First-principles data

Crystal  Symmetry  Theory  V/N [Å³ per atom]
ThB  Cmcm  r2SCAN meta-GGA  20.7
V₂Au₃P₃  C2/m, #12  r²SCAN+rVV10  15.1